Calculated properties

Within r2SCAN+rVV10, GdBi31O16Se32 [P4mm] is found to have a crystal density of 8.20 g cm⁻³, a signed distance to the hull of all other phases (positive above) of 34 meV per atom and an energy of cohesion of 3.51 eV atom⁻¹.

monoclinic Cu2Ni2Mo3O12 [C2/c] was studied in r2SCAN+U, where its crystal density equals 4.73 g cm⁻³.

Within r2SCAN+rVV10, rhombohedral InSe [R-3m] is found to have a crystal density of 5.44 g cm⁻³, a signed distance to the hull of all other phases (positive above) of -38 meV per atom and an energy of cohesion of 3.32 eV atom⁻¹. Experiment gives InSe (phase not stated) a density of 5.55 g/cm³.

Within DFT-r2SCAN, orthorhombic In2SnS4 [Pnma] is found to have a crystal density of 5.05 g cm⁻³ and an energy of cohesion of 3.50 eV atom⁻¹. In experiments on In11Sn5.5S22 (alloy), the density is 4.99 g/cm³ (single crystal, monoclinic, a = 1563.6 pm cell, X-ray).

hexagonal Ti2Cu2P3 [P63/mmc] was studied in DFT-r2SCAN, where its crystal density equals 5.08 g cm⁻³, its energy of cohesion equals 4.69 eV atom⁻¹ and its Fermi-level density of states equals 0.368 per eV per atom.

trigonal Zr12CdTlC6Te4 [P3] was studied in DFT-r2SCAN, where its crystal density equals 7.54 g cm⁻³, its signed distance to the hull of all other phases (positive above) equals 45 meV per atom, its energy of cohesion equals 6.15 eV atom⁻¹ and its Fermi-level density of states equals 0.20 per eV per atom.

Cu3Ru4O12 [Im-3] was studied in DFT-r2SCAN, where its crystal density equals 6.61 g cm⁻³, its signed distance to the hull of all other phases (positive above) equals -6 meV per atom, its energy of cohesion equals 4.75 eV atom⁻¹ and its Fermi-level density of states equals 0.25 per eV per atom.

Al2Si2O7 [P21/c] was studied in DFT-r2SCAN, where its crystal density equals 3.22 g cm⁻³, its signed distance to the hull of all other phases (positive above) equals 37 meV per atom and its energy of cohesion equals 6.43 eV atom⁻¹. Measurements on Al2Si2O7 (metakaolinite) find a density of 2.6 g/cm³ (298 K).